tetragonal Ba2Ca2P2O (I4/mmm, no. 139)
functional: r2SCAN+rVV10
mean phonon frequency (Ba): 84 cm-1
mean phonon frequency (Ca): 197 cm-1
mean phonon frequency (P): 192 cm-1
mean phonon frequency (O): 336 cm-1

Cs4Ga2Se5 (P-1)
functional: r2SCAN+rVV10
mean phonon frequency (Cs): 55 cm-1
mean phonon frequency (Ga): 176 cm-1
mean phonon frequency (Se): 121 cm-1

trigonal Rb2LiNiCl6 (P-3m1, no. 164)
functional: r2SCAN+U+rVV10
mean phonon frequency: 149 cm-1
Debye temperature of the mean phonon frequency: 286 K
widest phonon gap: 55 cm-1
zero point energy: 27.7 meV/atom
isochoric specific heat at 298 K: 0.526 J/(g K)

tetragonal CuHg2GaSe4 (I-42m, no. 121)
functional: r2SCAN+rVV10
mean phonon frequency: 128 cm-1
Debye temperature of the mean phonon frequency: 245 K
widest phonon gap: 14 cm-1
zero point energy: 23.8 meV/atom
isochoric specific heat at 298 K: 0.225 J/(g K)

BaB5O7F3 (Cmc21)
functional: r2SCAN
mean phonon frequency (Ba): 114 cm-1
mean phonon frequency (B): 887 cm-1
mean phonon frequency (O): 590 cm-1
mean phonon frequency (F): 345 cm-1

rhombohedral Ca3WO6 (R-3, no. 148)
functional: r2SCAN
mean phonon frequency (Ca): 238 cm-1
mean phonon frequency (W): 186 cm-1
mean phonon frequency (O): 429 cm-1

tetragonal KSn2Br5 (I4/mcm, no. 140)
functional: r2SCAN+rVV10
mean phonon frequency (K): 86 cm-1
mean phonon frequency (Sn): 77 cm-1
mean phonon frequency (Br): 88 cm-1

monoclinic AgPtTeO6 (C2/c, no. 15)
functional: r2SCAN
mean phonon frequency (Ag): 129 cm-1
mean phonon frequency (Pt): 197 cm-1
mean phonon frequency (Te): 237 cm-1
mean phonon frequency (O): 462 cm-1

KAlTe2 (I4/mcm)
functional: r2SCAN+rVV10
mean phonon frequency (K): 105 cm-1
mean phonon frequency (Al): 274 cm-1
mean phonon frequency (Te): 95 cm-1

tetragonal FeIn2S4 (I-42m, no. 121)
functional: r2SCAN+rVV10
mean phonon frequency (Fe): 177 cm-1
mean phonon frequency (In): 124 cm-1
mean phonon frequency (S): 248 cm-1

tetragonal MgInVO4 (P4_122, no. 91)
functional: r2SCAN+U
mean phonon frequency (Mg): 335 cm-1
mean phonon frequency (In): 171 cm-1
mean phonon frequency (V): 301 cm-1
mean phonon frequency (O): 449 cm-1

orthorhombic Cu2HgSiSe2S2 (Fmm2, no. 42)
functional: r2SCAN
mean phonon frequency (Cu): 112 cm-1
mean phonon frequency (Hg): 57 cm-1
mean phonon frequency (Si): 359 cm-1
mean phonon frequency (Se): 162 cm-1
mean phonon frequency (S): 263 cm-1

tetragonal Ag2HgGeTe4 (I-4, no. 82)
functional: r2SCAN+rVV10
mean phonon frequency (Ag): 79 cm-1
mean phonon frequency (Hg): 58 cm-1
mean phonon frequency (Ge): 173 cm-1
mean phonon frequency (Te): 108 cm-1

Rb2TiF6 (P63mc)
functional: r2SCAN
mean phonon frequency (Rb): 78 cm-1
mean phonon frequency (Ti): 362 cm-1
mean phonon frequency (F): 273 cm-1

Sr2PtInO6 (P21/c)
functional: r2SCAN
mean phonon frequency: 292 cm-1
Debye temperature of the mean phonon frequency: 561 K
widest phonon gap: 72 cm-1
zero point energy: 54.4 meV/atom
isochoric specific heat at 298 K: 0.354 J/(g K)

tetragonal Sr2TaVO6 (I4/m, no. 87)
functional: r2SCAN+U
mean phonon frequency (Sr): 128 cm-1
mean phonon frequency (Ta): 188 cm-1
mean phonon frequency (V): 312 cm-1
mean phonon frequency (O): 417 cm-1

ABW-type CsAlSiO4
functional: r2SCAN
mean phonon frequency (Cs): 59 cm-1
mean phonon frequency (Al): 499 cm-1
mean phonon frequency (Si): 605 cm-1
mean phonon frequency (O): 489 cm-1

LiPdIn2 (Fm-3m)
functional: r2SCAN
mean phonon frequency (Li): 309 cm-1
mean phonon frequency (Pd): 96 cm-1
mean phonon frequency (In): 105 cm-1

Cs2NbF6 (P-3m1)
functional: r2SCAN
mean phonon frequency (Cs): 62 cm-1
mean phonon frequency (Nb): 240 cm-1
mean phonon frequency (F): 242 cm-1

monoclinic MgRuO4 (P2/c, no. 13)
functional: r2SCAN
mean phonon frequency (Mg): 299 cm-1
mean phonon frequency (Ru): 267 cm-1
mean phonon frequency (O): 450 cm-1

orthorhombic In2IrO6 (Pnnm, no. 58)
functional: r2SCAN
mean phonon frequency (In): 163 cm-1
mean phonon frequency (Ir): 195 cm-1
mean phonon frequency (O): 444 cm-1

hexagonal ScMn6Ge6 (P6/mmm, no. 191)
functional: r2SCAN
mean phonon frequency (Sc): 199 cm-1
mean phonon frequency (Mn): 234 cm-1
mean phonon frequency (Ge): 169 cm-1

triclinic CaS2O7 (P-1, no. 2)
functional: r2SCAN
mean phonon frequency (Ca): 219 cm-1
mean phonon frequency (S): 676 cm-1
mean phonon frequency (O): 510 cm-1

rhombohedral Cu3TaTe3Se (R3m, no. 160)
functional: r2SCAN+rVV10
mean phonon frequency (Cu): 137 cm-1
mean phonon frequency (Ta): 150 cm-1
mean phonon frequency (Te): 125 cm-1
mean phonon frequency (Se): 163 cm-1

BaS3 (P21212)
functional: r2SCAN+rVV10
mean phonon frequency (Ba): 79 cm-1
mean phonon frequency (S): 216 cm-1

NaErCl4 (P2/c)
functional: r2SCAN+rVV10
mean phonon frequency (Na): 157 cm-1
mean phonon frequency (Er): 107 cm-1
mean phonon frequency (Cl): 160 cm-1

triclinic CuWO4 (P-1, no. 2)
functional: r2SCAN
mean phonon frequency (Cu): 212 cm-1
mean phonon frequency (W): 197 cm-1
mean phonon frequency (O): 471 cm-1

orthorhombic K4BaV2S8 (Ibam, no. 72)
functional: r2SCAN+rVV10
mean phonon frequency (K): 100 cm-1
mean phonon frequency (Ba): 89 cm-1
mean phonon frequency (V): 320 cm-1
mean phonon frequency (S): 212 cm-1

monoclinic ZnAl2SiO6 (C2/c, no. 15)
functional: r2SCAN
mean phonon frequency (Zn): 180 cm-1
mean phonon frequency (Al): 486 cm-1
mean phonon frequency (Si): 606 cm-1
mean phonon frequency (O): 505 cm-1

monoclinic CuCo(PO4)2 (P2_1/m, no. 11)
functional: r2SCAN+U
mean phonon frequency (Cu): 267 cm-1
mean phonon frequency (Co): 236 cm-1
mean phonon frequency (P): 609 cm-1
mean phonon frequency (O): 515 cm-1

tetragonal GaTiSbO6 (P4_2nm, no. 102)
functional: r2SCAN
mean phonon frequency (Ga): 222 cm-1
mean phonon frequency (Ti): 302 cm-1
mean phonon frequency (Sb): 237 cm-1
mean phonon frequency (O): 473 cm-1

monoclinic SnAs2O4 (P2_1/c, no. 14)
functional: r2SCAN
mean phonon frequency (Sn): 116 cm-1
mean phonon frequency (As): 231 cm-1
mean phonon frequency (O): 414 cm-1